First-principles data

formula, symmetry, functional, remark, ΔE_mix vs. C2/c Cu3PtZn and C2/c Ru3PtZn [meV/atom]
ZnPtRu2Cu, C2/c, r2SCAN+SOC, doubtful: it includes the strain energy of another functional's geometry, 114.1